Simulation summary

amorphous In-Ga-Zn oxide (In:Ga:Zn = 2:3:1), Ga atom (bonded to 4 O; 3.73 Å from the defect) at an O vacancy (charge 0; the missing O was bonded to 1 In and 2 Ga; nearest metals Ga at 1.5 Å, In at 1.9 Å, Ga at 2.4 Å, Ga at 3.3 Å and Ga at 3.7 Å) by DFT (r2SCAN) (remark: such values missed their lab check; a learned potential made the glass) -> quadrupole coupling C_Q of ⁷¹Ga 16.5 MHz, field-gradient asymmetry η 0.62
amorphous In-Ga-Zn-O (In:Ga:Zn = 3:2:1), Zn atom (bonded to 5 O; 3.86 Å from the defect) at an O vacancy (charge +2; the missing O was bonded to 1 In and 2 Ga; nearest metals Ga at 1.7 Å, In at 2.4 Å, Ga at 2.9 Å, Ga at 3.0 Å and In at 3.4 Å) by LAK on r²SCAN geometries (remark: such values missed their lab check; a learned potential made the glass; includes a lasting rearrangement of the glass) -> quadrupole coupling C_Q of ⁶⁷Zn 21.0 MHz
perovskite BaTiO3 with 4 K for Ba and 4 Nb for Ti in 8 formula units, one quasi-random cell, stress-free, space group Cc, pseudocubic axes a ≤ b ≤ c by DFT (PBEsol) (remark: the same calculation in r2SCAN+rVV10 missed its lab check; the cell is polar, so this may be a frozen ferroelectric's response) -> soft-mode frequency along a 63 cm-1, soft-mode frequency along b 63 cm-1, soft-mode frequency along c 63 cm-1, soft-mode share of the ionic permittivity along a 0.12, soft-mode share of the ionic permittivity along b 0.22, soft-mode share of the ionic permittivity along c 0.22
a single Fe adatom at an A step (with a square microfacet) of Ag(111) by transition-state theory on r²SCAN+rVV10 (remark: this method missed its lab check on barriers; the prefactor is assumed, and may be tenfold off) -> rate per path of descending the step by exchange (25 °C) 2.2e+08 s⁻¹, rate per path of descending the step by exchange (100 °C) 1.4e+09 s⁻¹, rate per path of descending the step by exchange (250 °C) 1.1e+10 s⁻¹, rate per path of descending the step by exchange (400 °C) 3.6e+10 s⁻¹
reaction Ta(N(CH3)2)2* → Ta(N(CH3)2)* + N(CH3)2* on Al-terminated Al3Ta(110) precovered with 17.2 Al per nm², surface cell area 1.4 nm² by rev-vdW-DF2 (remark: this method missed its lab check on clean surfaces' barriers; the surface itself rearranges; an adsorbed state may be short-lived; a lower path, on which other bonds change too, may exist) -> reverse activation barrier from the separately adsorbed products 1.05 eV
zinc-blende gallium(III) phosphide in #216, Ti substituting for Ga (Ti_{Ga}), charge -1, spin 1, about Td symmetry, nucleus: P with 4 Ga at 2.35 to 2.36 Å, 5.97 Å from the atom with the most spin, mean of 12 alike by hybrid DFT (HSE06) (remark: the isotropic part lacks core polarization) -> principal ³¹P hyperfine value (smallest in size) 2.62 MHz, principal ³¹P hyperfine value (middle in size) 2.68 MHz, principal ³¹P hyperfine value (largest in size) 3.82 MHz
the reaction MoO2Cl2* → MoOCl2* + O* on Si-terminated tetragonal MoSi2(112) precovered with 5.6 I per nm², 1.24 nm² cell by RPBE//rev-vdW-DF2 (remark: the surface itself rearranges; the layer rearranges into a higher form than its reference, and a lower one may exist; the search may have missed a lower arrangement of the layer) -> energy of the transition state relative to the gas-phase reactant 1.58 eV, energy of the transition state less that on the clean surface, both relative to the gas 2.46 eV
self-trapped holes (a peroxide at charge +2) in amorphous Ga-Zn oxide (Ga:Zn = 1:5), in a few-Å radius around a VBM O site, initial first shell: 4 Zn at 1.90, 1.98, 1.98, 2.01 Å by DD-PBE0 (remark: a learned potential made the glass; not checked against measurements, and a related check on crystals missed; a single hole may be bound too weakly; one site in one model; includes a lasting rearrangement of the glass) -> effective correlation energy U -1.08 eV
diamond cubic Si in Fd-3m, C on Si's site next to interstitial Cl, net spin 1 μB at charge 0 and 0 μB at charge -1, in a metastable form at charge -1 by hybrid DFT (HSE06) (remark: one charge would lose its carrier to a band; such values missed their lab check) -> relaxation energy (charge 0, from the geometry of charge -1) 0.14 eV, Huang Rhys factor (charge 0, from the geometry of charge -1) 5.0, effective phonon energy (charge 0, along the 0/-1 configuration coordinate) 27 meV, relaxation energy (charge -1, from the geometry of charge 0) 0.08 eV, Huang Rhys factor (charge -1, from the geometry of charge 0) 3.0, effective phonon energy (charge -1, along the 0/-1 configuration coordinate) 25 meV
o-Hf₀.₅Zr₀.₅O₂(100) on a-SiO₂, O atom (bonded to 2 Hf at 2.05 to 2.59 Å and 2 Zr at 2.08 to 2.12 Å; 2.8 Å from the defect's centre; 2.9 Å into the orthorhombic Hf0.5Zr0.5O2 from the interface) at an O vacancy (charge 0; 4.5 Å into the orthorhombic Hf0.5Zr0.5O2 from the interface) in a stack by PBEsol ΔSCF on HSE06 geometries (remark: atoms' shifts narrowly missed their lab check; one small model of the interface; the alloy is an ordered stand-in) -> core-level O 1s binding-energy shift (relative to the same atom without the defect) 0.01 eV, initial-state part of the O 1s shift (relative to the same atom without the defect) 0.07 eV, final-state (screening) part of the O 1s shift (relative to the same atom without the defect) -0.06 eV
pentatitanium trisilicide in #193, interstitial Sb (Sbᵢ) by RPBE on r²SCAN geometries (remark: not checked against measurements; it pushes an atom of Si off its site) -> solution energy (against bulk Sb) 0.65 eV
third transition state in the aqueous oxidation of the Ge-Ge bond of Ge(OH)F2-GeH3 (a cluster model of germanium) by peracetic acid, 3 further explicit waters, etchant at 1 mol/L, multistep oxidation; at this point: Ge-O forms, O-O breaks and 2 H transfers by B3LYP-D4/C-PCM -> Ge-Ge distance (bond to the leaving group) 4.865 Å, magnitude of the imaginary frequency 447 cm-1, Ge-O distance (forming bond) 2.400 Å, angle between the forming bond and the bond to the leaving group 51 degrees
Ge-Si bond breaking by HF(aq) plus H₃O⁺(aq) in SiGe modeled as a GeH₃-SiH₃ cluster, explicit solvation by 3 extra waters, 1 molar etchant in preassociated form, direct channel, not via an adduct by LC-ωPBE-D3(BJ)/SMD//B3LYP-D4 (remark: this method missed its lab check; ωB97M-V's barriers for Ge and SiGe are far above those from measured etch rates) -> Gibbs energy barrier at 25 °C (largest rise from the reactants or any minimum reached first) 199.2 kJ/mol, log10 of the Eyring rate per bond in s⁻¹ (25 °C, 1 mol/L of preassociated etchant) -22.1
amorphous In-Ga-Zn-O (In:Ga:Zn = 5:1:3), O atom (bonded to 3 In and 1 Zn; 2.89 Å from the defect) at an O vacancy holding one H (charge +1; as H on metal; the missing O was bonded to 2 In and 2 Zn; nearest metals Zn at 1.8 Å, In at 2.2 Å, In at 2.2 Å, Zn at 2.9 Å and Zn at 3.5 Å) by DFT (r2SCAN) (remark: not checked against measurements; a learned potential made the glass; without the cell's charged background, about 0.2 eV higher per unit of positive charge; with the core hole its sign may differ) -> initial-state O 1s binding-energy shift (relative to its element's mean in the defect-free film) 0.13 eV, initial-state O 1s binding-energy shift (relative to the same atom without the defect) 0.03 eV
Co/Si-terminated CoSi(100) with one Si atom 0.6 Å below the surface replaced by Zr by BEEF-vdW on rescaled rev-vdW-DF2 geometries (remark: the same calculation in rev-vdW-DF2 missed its lab check on pure metals; the clean slab may be magnetic) -> substitution energy (Zr taken from solid Zr, Si returned to solid Si) 0.32 eV
a bilayer of PtSSe (S-Pt-Se from the bottom) on ZrS2 in AbC AbC stacking, sites lettered from the bottom, anions in capitals, strained to a common lattice by HSE06 on r²SCAN+rVV10 geometries (remark: not checked against measurements) -> theoretical band gap 1.43 eV